DFT results

compound	symmetry	theory	result
rhombohedral PuK₂RbI₆	R3	r2SCAN+U	volume magnetization μ0M 0.12 T
tetragonal CrCs₄Cl₆	P4/mnc	r2SCAN+U+rVV10	volume magnetization μ0M 0.12 T
hexagonal IrY₆Sb₂	P6̄2m	r2SCAN+rVV10	volume magnetization μ0M 0.16 T; spin polarization P at the Fermi energy 18 %
tetragonal Co₃Cr	I4/mmm	r2SCAN	volume magnetization μ0M 0.34 T; spin polarization P at the Fermi energy -71 %